Simulation summary

According to r2SCAN+rVV10, EuAuSb in P6_3/mmc has a free-carrier plasma frequency of 1.53 eV, a r.m.s. Fermi speed of 4.45 ×10⁵ m/s, an electrical resistivity times electron MFP of 108 ×10⁻¹⁶ Ω m², an ωp,min of 0.68 eV, a ħω_p (max) of 1.81 eV and a resistivity × MFP along the best axis of 80.8 ×10⁻¹⁶ Ω m².
At the r²SCAN level, LaRhTiO6 in C2 shows an average rhodium spin moment with its induced spin polarisation included of 1.99 μB.
According to r²SCAN, Ni3SnS4 in C2 has a density of 4.82 g/cm3.
At the r2SCAN+rVV10 level, CsSnSbS3 in P21/m shows a heat of formation of -0.74 eV per atom.
At the r²SCAN level, Mg2PtSn2 in C2/m shows a bulk modulus B of 58 GPa.
According to r²SCAN, the 151Eu Mössbauer spectrum of EuMn2O3 in P-3m1 has an isomeric shift of Eu referred to EuF3 of -7.5 mm/s, a quadrupole coupling eQV_zz at the Eu site of -20.61 mm/s, an electric field gradient Vzz at Eu of -16.4 ×10²¹ V/m² and a ηQ(Eu) of 0.00.
According to r2SCAN shifted to the HSE06 gap, Rb3TaF7 in Cm has a long-wavelength refractive index of 1.47, a high-frequency dielectric constant ε∞ of 2.16, a refractive index at 589 nm of 1.49, a Δn(λ → ∞) of 0.037, a birefringence value (Δn) at λ = 589 nm of 0.065 and a threshold energy for direct absorption of 1 per micrometer of 2.95 eV.
According to r²SCAN, Ca3Pd2In9 in Immm has an imaginary part of the interband dielectric function at 0.5 eV of 38, an imaginary part of the interband dielectric function at 0.75 eV of 41, an imaginary part of the interband dielectric function at 1 eV of 35, an imaginary part of the interband dielectric function at 1.25 eV of 48, an imaginary part of the interband dielectric function at 1.5 eV of 34 and an imaginary part of the interband dielectric function at 2 eV of 21.
At the r²SCAN level, CaSi2O5 in P-1 shows an E(VB) − E(VB−1) of 0.15 eV.
At the r²SCAN level, NdPO4 in P6222 shows a Bader partial charge averaged over Nd sites of 2.36 e, a Bader partial charge averaged over P sites of 3.88 e and a Bader partial charge averaged over O sites of -1.56 e.
According to r²SCAN, Pt2ZnAl2 in P-3m1 has a mean atomic volume of 15.9 Å³ per atom.
At the r2SCAN+rVV10 level, Sr2TeS in P6_3/mmc shows a bulk modulus B of 44 GPa.
At the r²SCAN level, CaPdGa2Al in Imm2 shows a free-carrier plasma frequency of 5.99 eV, a r.m.s. Fermi speed of 8.42 ×10⁵ m/s, an electrical resistivity times electron MFP of 11.9 ×10⁻¹⁶ Ω m², an ωp,min of 5.84 eV, a ħω_p (max) of 6.19 eV and a resistivity × MFP along the best axis of 11.5 ×10⁻¹⁶ Ω m².
At the r²SCAN level, Sc6GeSb2Se3 in C2/m shows a free-carrier plasma frequency of 3.67 eV, a r.m.s. Fermi speed of 5.81 ×10⁵ m/s, an electrical resistivity times electron MFP of 21.8 ×10⁻¹⁶ Ω m², an ωp,min of 3.52 eV, a ħω_p (max) of 3.86 eV and a resistivity × MFP along the best axis of 20.2 ×10⁻¹⁶ Ω m².
At the r2SCAN+U level, BaTi2Nb2O6 in P4/mmm shows a L* (CIELAB colour) of 69, a CIELAB a* of -3, a CIELAB b* of 5 and a CIELAB chroma C* of 6.
At the r²SCAN level, Ti6InSb in Amm2 shows a rigidity modulus of 49.0 GPa, a Young's modulus of 129 GPa, a Poisson's coefficient ν of 0.31, a density of 6.05 g/cm3, an incompressibility K of 114 GPa and an A^U of 0.38.
According to r²SCAN, SrPd2SnBi in P4/nmm has a number of electrons in occupied 6s states per Bi atom of 1.7, an occupied Bi 6s band center relative to the Fermi level of -11.37 eV, a number of electrons in occupied 6p states per Bi atom of 3.7 and an occupied Bi 6p band center relative to the Fermi level of -2.99 eV.
At the r2SCAN+rVV10 level, Ba2ZnHfTe5 in Cmc21 shows a density-of-states mass of conduction electrons of 0.80 m₀, a Nc at 300 K of 1.8e+19 cm⁻³, an energy separation to the next conduction band of 0.12 eV, an effective mass of a hole (m*h) of 0.86 m₀, a m*_DOS,h of 1.0 m₀ and a valence band effective density of states Nv at 300 K of 2.6e+19 cm⁻³.
At the r²SCAN level, Y2InSn in Amm2 shows a Re(ε) at 633 nm of 6.7 and an absorptive part ε2 of the complex permittivity for 633 nm light of 14.
According to r²SCAN, La2RhPdZn in P2_1/m has a mean atomic volume of 23.1 Å³ per atom.
At the r2SCAN+U shifted to the HSE06 gap level, SnV2(PO4)3 in C2 shows a calculated absorption onset relative to the band gap of 0.03 eV, a threshold energy for direct absorption of 10 per micrometer of 2.22 eV, a direct-transition absorption coefficient α(589 nm) of 6.1 per μm and an ideal solar cell efficiency for a 0.5 μm thick absorber with direct absorption only of 21.1 %.
According to r²SCAN, Rh7Pt4Ga in P-1 has a number of electrons in occupied 4p states per Ga atom of 2.2 and an occupied Ga 4p band center relative to the Fermi level of -4.29 eV.
According to r²SCAN, Ca2Ni4AsP3 in P-4m2 has a free-carrier plasma frequency of 3.91 eV, a r.m.s. Fermi speed of 3.90 ×10⁵ m/s, an electrical resistivity times electron MFP of 14.3 ×10⁻¹⁶ Ω m², an ωp,min of 3.44 eV, a ħω_p (max) of 4.13 eV and a resistivity × MFP along the best axis of 12.5 ×10⁻¹⁶ Ω m².
At the r2SCAN+rVV10 shifted to the HSE06 gap level, GaSe2 in P-1 shows a calculated absorption onset relative to the band gap of 0.06 eV, a threshold energy for direct absorption of 10 per micrometer of 3.23 eV, a direct-transition absorption coefficient α(589 nm) of 5.0 per μm and an ideal solar cell efficiency for a 0.5 μm thick absorber with direct absorption only of 28.7 %.